Computed values

1. Hg$_2$Ca$_2$Te in R$\bar{3}$m, rhombohedral: r2SCAN mean atomic volume 29.1 Å³/atom
2. PtSr$_2$ in R$\bar{3}$m, rhombohedral: r²SCAN+rVV10 mean atomic volume 37.8 Å³/atom